First-principles data

KCaLaGd2Y2O5Cl6 [Cm, monoclinic] by r2SCAN => compression modulus 30 GPa
Zr3Co3NiSn3 [P3m1] by r2SCAN => compression modulus 133 GPa
LiScTe2 [P-3m1] by r²SCAN+rVV10 => compression modulus 39 GPa
VMn3Co8Si4 [Pm-3m, cubic] by r2SCAN => compression modulus 232 GPa